First-principles data

ωB97X run on MgZnO2 in R3m finished: computed band gap = 8.37 eV [expt.: Mg0.5Zn0.5O (alloy): band gap = 4.5 eV (film, metastable solid solution)]
mBEEF run on LuNi4Au in F-43m finished: computed band gap = 0.00 eV
RS-DDH run on Na3LiSr2O4 in Cm, +2% (100) biaxial strain, out-of-plane dimension fixed finished: computed band gap = 5.46 eV
PBE0 run on CsRbCa2As2 in P4mm, using the CsRbCa2P2 cell parameters finished: computed band gap = 2.84 eV
PBEsol run on NbVAu2 in P4/mmm, (110) biaxial strain, ε = -1.5% finished: computed band gap = 0.00 eV
HSE06 run on Pb2CdSnSe4 in R-3m finished: computed band gap = 0.61 eV
HSE06+D3(BJ) run on In4Se3S in R3m finished: computed band gap = 1.25 eV
HSE06 run on ilmenite magnesium titanate finished: computed band gap = 5.34 eV [expt.: band gap = 3.7 eV (geikielite)]
evGW@r2SCAN run on AlBN2 in Pc, +1.5% uniaxial strain along [001], other dimensions held finished: computed band gap = 4.48 eV
HSE06 run on SrCa2F6 in P-31m, +1.6% biaxial strain in the (0001) plane, other dimensions held finished: computed band gap = 8.61 eV
AM05 run on Rb4HICl2 in Cmmm finished: computed band gap = 3.83 eV
DD-r2SCANH run on Ca4AsS2Cl in I4/mmm finished: computed band gap = 2.68 eV
HSE06 run on RbKGaF5 in Pmmm finished: computed band gap = 7.99 eV
r2SCAN run on Hf3ScP4 in P3m1 finished: computed band gap = 0.00 eV
LDA run on 2H-silicon carbide, (11-20) biaxial strain, ε = -1.5% finished: computed band gap = 2.11 eV [expt.: unstrained SiC (2H, P63mc): band gap = 3.2 eV]
HSE06 run on Cd2Hg2ZnS5 in I-4m2 finished: computed band gap = 1.51 eV